- Ag3SO4F [P-43m]: PBEsol harmonic average of the effective mass of holes over crystal directions 1.321 m_e, Hill shear modulus 3.47 GPa, Young's modulus E in the Hill approximation 10.26 GPa, elastic stiffness c11 79.89 GPa, elastic stiffness c12 71.91 GPa